First-principles data

amorphous InGaZnO4 of low density (4.75 g/cm³), In atom (with a share of the trapped electrons; neighbours O at 2.14, 2.14 and 2.18 Å; nearest metal In at 2.96 Å; 1.87 Å from the defect) at an O vacancy (charge 0; the missing O was bonded to 3 In; nearest metals In at 1.9 Å, In at 2.0 Å, In at 3.0 Å, Zn at 3.3 Å and In at 3.6 Å) by r2SCAN meta-GGA (remark: such values missed their lab check, which had only other elements; a learned potential made the glass) => ¹¹⁵In C_Q 119 MHz, ηQ 0.71
non-crystalline In–Ga–Zn oxide with [In]:[Ga]:[Zn] = 3:1:1, In atom (bonded to 6 O at 2.14 to 2.37 Å), defect-free, quenched sample 3 by HSE06 on r2SCAN geometries (remark: such values missed their lab check, which had only other elements; a learned potential made the glass) => ¹¹⁵In C_Q -106 MHz
non-crystalline In–Ga–Zn oxide with [In]:[Ga]:[Zn] = 2:1:1, In atom (bonded to 5 O and 1 H; to 6 O without the defect; 2.11 Å from the defect) at an O vacancy holding one H (charge +1; as H on metal; the missing O was bonded to 2 In, 1 Ga and 1 Zn; nearest metals In at 2.1 Å, Zn at 2.2 Å, In at 2.2 Å, Ga at 2.5 Å and Zn at 3.0 Å) by r2SCAN meta-GGA (remark: such values missed their lab check, which had only other elements; a learned potential made the glass) => ¹¹⁵In C_Q 277 MHz, ηQ 0.09